Simulation summary

compound	space group	case	theory	result
Cu$_2$Se(001)	P42$_1$2	-	r2SCAN+rVV10	γ$_{surf}$ 0.24 J m-2
half-Heusler NiHfSi	-	temperature: 300	HSE06	c-axis κ$_l$ at T = 300 K obtained by solving the BTE at the HSE06 level 36.78 W/(m K)
CuCsGeSe$_3$	P4cc	temperature: 300	r2SCAN	r2SCAN BTE 4ph share of heat-carrying phonon scattering at T = 300 K 17.9 %; phonon mean-free-path at a normalised accumulated thermal conductivity of 0.5 at 300 K (Peierls–Boltzmann equation, r²SCAN) 2.9 nm
Al$_4$AsP$_3$(010)	Amm2	-	r2SCAN+rVV10	γ$_{surf}$ 1.11 J m-2
BAsO$_3$	Pna2$_1$	-	r2SCAN	crystal density 2.80 g cm⁻³; energy above the convex hull of competing phases 25 meV atom⁻¹; E$_{coh}$ per atom 5.40 eV atom⁻¹
ScYCa$_4$N$_4$	P-3m1	-	r2SCAN	K$_0$ 59 GPa
Be$_4$TaHf$_3$Ge$_4$	P-6m2	-	r2SCAN	magnetic moment per atom 0.00 Bohr magnetons per atom
MgSb$_2$S$_4$	R-3m	-	r2SCAN+rVV10	volume 22.6 Å^3/atom